{"compound": "a shorted capacitor of tetragonal (P4mm) PbTiO3 (001) between SrO-ended SrRuO3(001) electrodes", "system": "25 cation planes thick, ending in TiO2, cubic perovskite SrRuO3 strained to fit the film, abrupt single-domain model, planes counted from the interface that the polarization points away from", "method": "r2SCAN+rVV10", "remark": "not checked against measurements", "polar cation–anion offset (out of plane, cation plane no. 19) [angstrom]": 0.23, "polar cation–anion offset (out of plane, cation plane no. 20) [angstrom]": 0.28, "polar cation–anion offset (out of plane, cation plane no. 21) [angstrom]": 0.22, "polar cation–anion offset (out of plane, cation plane no. 22) [angstrom]": 0.28, "polar cation–anion offset (out of plane, cation plane no. 23) [angstrom]": 0.22, "polar cation–anion offset (out of plane, cation plane no. 24) [angstrom]": 0.27}